Simulation summary

an isolated pair of neutral La and Os atoms (lowest electronic state found, spin-unrestricted) was studied in scalar-relativistic r2SCAN, where its ⟨S²⟩(R = 1.5 Å) equals 0.75, its ⟨S²⟩(R = 1.6 Å) equals 0.76, its ⟨S²⟩(R = 1.8 Å) equals 0.76 and its ⟨S²⟩(R = 2 Å) equals 0.76. P6_3mc ZnO with a substitutional Si_Zn concentration of 5.9×10²⁰ cm⁻³ (1.39% of Zn sites) (periodic array of neutral dopants, at the undoped r2SCAN lattice) was studied in r²SCAN (remark: not checked against measurements), where its mean linear strain ε_lin if the fixed-cell constraint were released equals 0.063 %, its stress-free strain along c equals 0.153 %, its in-plane lattice strain (⊥ c) on relaxing the cell equals 0.018 %, its linear lattice strain per unit dopant concentration equals 1.08 Å3 and its computed lattice-strain contribution to the doping-induced band gap change equals -0.004 eV.